Simulation summary

At the ωB97M-V/SMD//B3LYP-D4 level, the aqueous cleavage of the In-O bond of In(OH)2(H2O)-OZn(OH)(H2O)2 (a cluster model of an oxide of In, Ga, Zn or Sn, such as IGZO or ITO) by H3PO4 (with 3 extra explicit water molecules and 1 M etchant, route where the new group first attaches to the metal) (remark: this method missed its lab check; in ωB97M-V/SMD it lies below a neighboring minimum, so is no barrier from that side; includes the metal's uptake of water; the metal may hold too few waters; forms with a further bridge, which can be much lower, were left out) shows a relative free energy of the second transition structure (H transfer) at 25 °C, with the sum of the isolated reactants set to zero of -59.3 kJ mol⁻¹. At the HSE level, an Inᵢ center in cassiterite (tin dioxide) (in the energetically most favorable arrangement on its migration route) (remark: a rival form or path lies close; not checked against measurements) shows a relaxation volume ΔV_rel of the +3 charge state, Fermi energy at the valence band edge of 17.8 Å³ and a defect relaxation volume in charge state +3 at EF = E_CBM of 44.3 Å³.